DFT results

amorphous gallium-zinc oxide (2:1 Ga:Zn), O atom (bonded to 2 Ga and 1 Zn; 3.60 Å from the defect) at interstitial H (charge -1; as a hydroxyl; nearest metals Ga at 2.4 Å, Zn at 2.4 Å, Zn at 2.5 Å, Ga at 3.0 Å and Ga at 3.4 Å) | r2SCAN (remark: not checked against measurements; a learned potential made the glass; metals trap two of the electrons; includes a lasting rearrangement of the glass; without the cell's charged background, about 0.2 eV higher per unit of positive charge; with the core hole its sign may differ) | initial-state O 1s core-level binding energy shift relative to the O average in the defect-free film 0.04 eV | initial-state ΔBE(O 1s) vs. the same atom without the defect -0.26 eV
amorphous gallium-zinc oxide (5:1 Ga:Zn), O atom (bonded to 2 Ga and 2 Zn; 3.75 Å from the defect) at an O vacancy with one H 2.4 Å away (charge -1; as H on metal; the missing O was bonded to 3 Ga; the metals nearest to the vacant site are Ga at 1.5 Å, Ga at 1.7 Å, Ga at 2.1 Å, Ga at 3.1 Å and Zn at 3.4 Å) | r2SCAN (remark: not checked against measurements; a learned potential made the glass; metals trap two of the electrons; without the cell's charged background, about 0.2 eV higher per unit of positive charge; with the core hole its sign may differ) | initial-state O 1s core-level binding energy shift relative to the O average in the defect-free film 0.33 eV | initial-state ΔBE(O 1s) vs. the same atom without the defect -0.07 eV